Calculated properties

amorphous SiO₂ surface bearing 4.1 OH per square nanometre, etch step (*O)3Si(OH) + COF2(g) → (*O)3SiF + COF(OH)(g) (COF2 replacing OH), initial first coordination shell of one Si: four O neighbors at 1.59, 1.61, 1.64, 1.65 Å, in-plane cell area 1.45 nm² by transition-state theory on r²SCAN+rVV10 (remark: this method missed its lab check on barriers; one patch of a glass that a learned potential made; one site of one small amorphous model; the surface is metastable, as it has a lower form) => log10 of the rate of crossing the barrier in s⁻¹ (from the gas at 1 Torr, per free site, 25 °C) -13.6, log10 of the rate of crossing the barrier in s⁻¹ (from the gas at 1 Torr, per free site, 250 °C) -7.7, log10 of the rate of crossing the barrier in s⁻¹ (from the gas at 1 Torr, per free site, 600 °C) -4.5, log10 of the rate constant of crossing the barrier in s⁻¹ (from the adsorbed state, 25 °C) -10.2, log10 of the rate constant of crossing the barrier in s⁻¹ (from the adsorbed state, 250 °C) -1.1, log10 of the rate constant of crossing the barrier in s⁻¹ (from the adsorbed state, 600 °C) 3.7
Si(111) with a full layer of H, one on each top Si atom, etch step (*Si)3SiH + H2(g) → (*Si)2SiH2 + *SiH (H2 breaking the Si-Si back bond), A = 1.15 nm² per surface cell by transition-state theory on ωB97M-V//r²SCAN+rVV10 (remark: r2SCAN+rVV10 missed its lab check on barriers) => log10 of the rate of crossing the barrier in s⁻¹ (from the gas at 1 Torr, per free site, 25 °C) -47.0, log10 of the rate of crossing the barrier in s⁻¹ (from the gas at 1 Torr, per free site, 250 °C) -25.0, log10 of the rate of crossing the barrier in s⁻¹ (from the gas at 1 Torr, per free site, 600 °C) -13.3
H-covered 4H-SiC(0001̄), reaction SiHCl(g) + H* → SiH2Cl* (insertion in a surface bond) at a surface C atom, lateral cell area of 0.98 nm² by transition-state theory on ωB97M-V//r²SCAN+rVV10 with a CCSD(T) cluster correction (remark: not checked against measurements) => log10 of the rate of crossing the barrier in s⁻¹ (from the gas at 1 Torr, per free site, 1100 °C) -0.8, log10 of the rate of crossing the barrier in s⁻¹ (from the gas at 1 Torr, per free site, 1350 °C) -0.3, log10 of the rate of crossing the barrier in s⁻¹ (from the gas at 1 Torr, per free site, 1600 °C) 0.2
Si₀.₅Ge₀.₅(100)-(2×1), with one H on each dimer atom, etch step Cl2(g) → Cl (on a further Ge) + Cl (on a further Si), with the surface's Ge-Si parted (the first reaction of Cl2 near the Ge-Si dimer bond of (*Si)2(*SiH)GeH), initial Ge site coordination: 1 H at 1.54 Å + 3 Si at 2.40/2.41/2.44 Å, A_cell = 1.22 nm² by transition-state theory on HSE06-D3(BJ)//r²SCAN+rVV10 (remark: r2SCAN+rVV10 missed its lab check on barriers; another bond may react more easily; one random arrangement of the alloy) => log10 of the rate of crossing the barrier in s⁻¹ (from the gas at 1 Torr, per free site, 25 °C) -2.6, log10 of the rate of crossing the barrier in s⁻¹ (from the gas at 1 Torr, per free site, 250 °C) -0.4, log10 of the rate of crossing the barrier in s⁻¹ (from the gas at 1 Torr, per free site, 600 °C) 0.9, log10 of the rate constant of crossing the barrier in s⁻¹ (from the adsorbed state, 25 °C) 3.4, log10 of the rate constant of crossing the barrier in s⁻¹ (from the adsorbed state, 250 °C) 7.1, log10 of the rate constant of crossing the barrier in s⁻¹ (from the adsorbed state, 600 °C) 9.0
Ge(110) surface covered with adsorbed hydrogen, reaction AsH3(g) + H* → AsH2* + H2(g) (exchange with a surface group; the two bonds swap partners) at a surface Ge atom, lateral cell area of 1.36 nm² by transition-state theory on HSE06-D3(BJ)//r²SCAN+rVV10 (remark: not checked against measurements) => log10 of the rate of crossing the barrier in s⁻¹ (from the gas at 1 Torr, per free site, 300 °C) -12.1, log10 of the rate of crossing the barrier in s⁻¹ (from the gas at 1 Torr, per free site, 400 °C) -9.8, log10 of the rate of crossing the barrier in s⁻¹ (from the gas at 1 Torr, per free site, 500 °C) -8.1, log10 of the rate constant of crossing the barrier in s⁻¹ (from the adsorbed state, 300 °C) -4.4, log10 of the rate constant of crossing the barrier in s⁻¹ (from the adsorbed state, 400 °C) -2.0
clean GaAs(001)-c(4×4)β, reaction Si2H6(g) → SiH3* + SiH3* (dissociative adsorption) at the two atoms of one dimer (bare As and bare As), the dimer is the middle one of its block, 1.28 nm² cell by transition-state theory on r²SCAN+rVV10 (remark: this method missed its lab check on barriers) => log10 of the rate of crossing the barrier in s⁻¹ (from the gas at 1 Torr, per free site, 400 °C) -9.3, log10 of the rate of crossing the barrier in s⁻¹ (from the gas at 1 Torr, per free site, 550 °C) -7.1, log10 of the rate of crossing the barrier in s⁻¹ (from the gas at 1 Torr, per free site, 700 °C) -5.6, log10 of the rate constant of crossing the barrier in s⁻¹ (from the adsorbed state, 400 °C) -1.3, log10 of the rate constant of crossing the barrier in s⁻¹ (from the adsorbed state, 550 °C) 1.1, log10 of the rate constant of crossing the barrier in s⁻¹ (from the adsorbed state, 700 °C) 2.8
β-Si3N4(0001) with 6.0 OH and 6.0 NH per nm², etch step (*N)SiF3 + H2O(g) → *NH + SiF3(OH)(g) (H2O breaking the last Si-N back bond; once the site has reacted with 2 HF), 1.50 nm² cell by transition-state theory on HSE06-D3(BJ)//r²SCAN+rVV10 with a CCSD(T) cluster correction (remark: r2SCAN+rVV10 missed its lab check on barriers; the surface is metastable, as it has a lower form) => log10 of the rate of crossing the barrier in s⁻¹ (from the gas at 1 Torr, per free site, 25 °C) -17.8, log10 of the rate of crossing the barrier in s⁻¹ (from the gas at 1 Torr, per free site, 250 °C) -9.5, log10 of the rate of crossing the barrier in s⁻¹ (from the gas at 1 Torr, per free site, 600 °C) -5.0, log10 of the rate constant of crossing the barrier in s⁻¹ (from the adsorbed state, 25 °C) -15.6, log10 of the rate constant of crossing the barrier in s⁻¹ (from the adsorbed state, 250 °C) -3.9, log10 of the rate constant of crossing the barrier in s⁻¹ (from the adsorbed state, 600 °C) 2.3